Computed values

compound, system, theory, remark, "permeation activation energy E_P (maximum along the most favorable pathway through the glass, measured from the free gas) [eV]", "E_TS − E_min for diffusion (TS: highest point of the easiest path through the glass, min: lowest-energy site) [eV]"
LaAlO3 glass, "one Ne atom, at one cell's bottleneck, in a ring of 1 Al, 3 La and 4 O atoms, centred 1.43 Å from the nearest atom of the undisturbed glass, closest contact Ne to O 2.36 Å", PBE0-D3(BJ) on r2SCAN+rVV10 geometries, "not checked against measurements; a learned potential made the glass; bonds of the glass change; the top is approximate, as no saddle converged", 2.23, 1.91